{"compound": "WMo3Se2Te6", "space_group": "Cm", "system": "neutral W-on-Mo antisite (site 2 of 3), 24-atom cell, from the pure elements", "method": "BEEF-vdW", "remark": "doubtful: it includes the strain energy of another functional's geometry", "formation energy E_f [eV]": 0.53}
{"compound": "Sc₃In₃TiSe₈", "space_group": "R3̄m, #166", "system": "point defect Cd_In, 1 in 6", "method": "BEEF-vdW", "remark": "doubtful", "net spin magnetization integrated over the cell [μ_B]": 0.004, "highest spin moment of any atom [μ_B]": 0.000}
{"compound": "ZrO₂", "space_group": "C2/m, #12", "system": "(001) surface, 13.0 Å film", "method": "DFT (LDA)", "VBM depth below vacuum [eV]": 8.38}
{"compound": "CoNi₂Ir", "space_group": "P4/mmm, #123", "method": "RPA@PBEsol", "remark": "doubtful: it includes the strain energy of another functional's geometry", "CoIr₃–CoNi₃ mixing energy (Pm3̄m endmembers as reference) [meV atom⁻¹]": 29.71}
{"compound": "AuAlS₂", "space_group": "P2/c, #13", "system": "(110) surface, 12.6 Å film", "method": "DFT-HSE06", "electron affinity χ [eV]": 4.82}
{"compound": "NbMo", "space_group": "Pm-3m", "system": "(110) surface, 13.6 Å film", "method": "DFT-r2SCAN", "workfunction [eV]": 4.54}
{"compound": "Ca₃Mg₇Ag₄", "space_group": "C2/m, #12", "system": "point defect Mgᵢ⁰, 42-atom cell", "method": "r2SCAN+SOC", "near-Fermi-level density of states (DOS, window half-width ≈ 0.4 eV) [states/eV per atom]": 0.493}
{"compound": "BSe", "space_group": "R3̄m, #166", "system": "isolated sheet, 1 layer", "method": "HSE12", "computed smallest valence-to-conduction band gap at the same k-point [eV]": 4.676}
{"compound": "NaMoF₆", "space_group": "Fm3̄m, #225", "system": "(001) surface, 8.3 Å film", "method": "SCAN+rVV10", "VBM depth below vacuum [eV]": 6.24}
{"compound": "infinite-layer CaCuO₂", "system": "point defect Zr_Ca, 1 in 8", "method": "DFT-PBEsol", "remark": "doubtful", "substitution energy E_sub [eV]": -1.85}
{"compound": "Nb4InC2Se", "space_group": "P-6m2", "system": "(11-20) surface, 4.8 Å film", "method": "HSEsol", "computed band-gap energy [eV]": 0.00}
{"compound": "Cs₂ScCl₅", "space_group": "P4/mmm, #123", "system": "point defect S_Cl (6-fold site), 1 in 20", "method": "DFT-r2SCAN", "a [Å]": 7.509, "length of lattice vector c [Å]": 5.048, "average nearest-neighbor distance at the 2-coordinate dopant site [Å]": 2.510, "ΔV/V (per-atom volumes) [%]": 0.318}
{"compound": "In₂GaAs₂Sb", "space_group": "I4̄m2, #119", "system": "(100) surface, 6.4 Å film", "method": "DFT-PBEsol", "remark": "doubtful", "workfunction [eV]": 4.60}
{"compound": "In₄Al₃AsSb₆", "space_group": "P1, #1", "system": "point defect As_In⁰ (site 3 of 4), 28-atom cell, from the pure elements", "method": "DFT-PBEsol", "formation energy E_f [eV]": 1.30}
{"compound": "Bi₃InO₆", "space_group": "R3̄, #148", "method": "DFT-HSE06", "computed max. energy gap near E_F [eV]": 3.505, "computed highest occupied to lowest unoccupied eigenvalue gap [eV]": 3.505}
{"compound": "AgZnAsO₄", "space_group": "I4̄, #82", "system": "(100) surface, 7.5 Å film", "method": "TASK", "VBM depth below vacuum [eV]": 6.62}
{"compound": "Ti7BiGa4N4", "space_group": "P-3m1", "system": "far pair", "method": "DFT-r2SCAN", "near-Fermi-level density of states (DOS, window half-width ≈ 0.4 eV) [states/eV per atom]": 0.449, "pair association energy (negative favors association) [eV]": 0.071}
{"compound": "LaRh2Cu4", "space_group": "I4/mmm", "system": "neutral La vacancy, 28-atom cell, from the pure elements", "method": "r2SCAN+SOC", "formation energy E_f [eV]": 3.36}
{"compound": "ScAlO₃ perovskite", "space_group": "Pnma, #62", "system": "point defect Se_O (site 2 of 2), 1 in 24", "method": "DFT-HSE06", "computed max. energy gap near E_F [eV]": 5.226, "computed highest occupied to lowest unoccupied eigenvalue gap [eV]": 5.226}
{"compound": "Cu2Al", "space_group": "P-3m1", "system": "(10-10) surface, 7.1 Å film", "method": "DFT-PBEsol", "remark": "doubtful: the cells may differ in a second way, such as a distortion that only some of them made, so their differences needn't come from the stated change", "workfunction [eV]": 4.46}
{"compound": "Sr₂AgPdNi₈", "space_group": "P6̄m2, #187", "method": "DFT-r2SCAN", "volumetric mass density [g/cm3]": 7.701, "mean nearest-neighbour distance [Å]": 2.545, "a [Å]": 5.163, "length of lattice vector c [Å]": 8.023, "mean separation ⟨d⟩ between nickel and its 6 closest neighbors [Å]": 2.472}
{"compound": "C15 TiCr₂", "system": "point defect Mo_Ti, 1 in 8", "method": "DFT-r2SCAN", "near-Fermi-level density of states (DOS, window half-width ≈ 0.4 eV) [states/eV per atom]": 0.591}
{"compound": "Cs₂VBr₆", "space_group": "Fm3̄m, #225", "method": "DFT-HSE06", "highest spin moment of any atom [μ_B]": 1.099}
{"compound": "Ca₃GeN₃", "space_group": "R3̄, #148", "method": "DFT-PBEsol", "remark": "doubtful", "average electronic part of the relative permittivity": 6.675, "direction-averaged n(0)": 2.584}